DFT results

| Compound | Symmetry | Method | Remark | Calculated E_gap [eV] |
|---|---|---|---|---|
| cubic perovskite strontium metasilicate | - | TASK | - | 5.06 |
| orthorhombic Ba2CoO4 | Pnma | r2SCAN+U | - | 1.88 |
| SrIBr2 | C2/m | HSE | - | 2.73 |
| rhombohedral Ba2NF | R-3m | r2SCANh | - | 1.80 |
| monoclinic SbAs3Te6 | P2_1/m | HSE | - | 0.67 |
| triclinic Gd3CuO6 | P-1 | r2SCAN+U+rVV10 | - | 0.89 |
| K3Fe2Se4 | Pnma | HSE | - | 2.42 |
| Sn2TeSe | R-3m | r²SCAN | without spin-orbit coupling | 0.00 |
| tetragonal NaZn2GaSe4 | I-42m | r2SCAN+rVV10 | - | 1.87 |
| monoclinic Sn5Se6 | C2/m | r²SCAN | - | 0.00 |
| orthorhombic Ga2GeO5 | Pnnm | HSE | - | 4.51 |
| orthorhombic Ce3OsSi | Fmmm | r²SCAN | - | 0.00 |